Formula; Space group; System; Method; Result
BaNdGaO4; P212121; -; HSE06; heat of formation -2.79 eV atom⁻¹
NaCo2B2; I4/mmm; -; r2SCAN; "rigidity modulus 48 GPa; elastic modulus 116 GPa"
Gd3InO6; Ia-3; -; r2SCAN; compression modulus 144 GPa
Tc3Si; Immm; -; r2SCAN; net magnetic moment μ 0.00 μ_B/atom
TlBiS2; R-3m; -; the study of doping limits (r²SCAN+rVV10, against HSE06's band edges); "E_CBM − E_pin for n-type doping -0.20 eV; p-type doping limit relative to the valence band maximum -0.18 eV"
InNbO3; R-3; (0001) surface plane; the study of adsorption in HSE06+D4 (starting from r²SCAN's structures); adsorption energy E_ads of OH calculated using HSE06 with the D4 dispersion correction 1.29 eV
ScTeI; Pmmn; H_i; the study of a defect (r²SCAN+rVV10, against HSE06's band edges); defect formation energy for a midgap Fermi level, minimized over the allowed atomic chemical potentials 1.75 eV
SrGdRh4; F-43m; (111) surface plane; r2SCAN; E_surf 1.48 J/m2
beta-CsBiS2; -; -; a fit to the RPA's screening (on r²SCAN's bands); range-separation parameter 1.16 Å⁻¹
Cs2FeO4; Pnma; -; r2SCAN; compression modulus 26 GPa
Ca2Ga2O2Se3; P-3m1; -; HSE06; calculated energy gap 0.77 eV
NbSi15B8P8; C2; -; HSE06; calculated energy gap 0.74 eV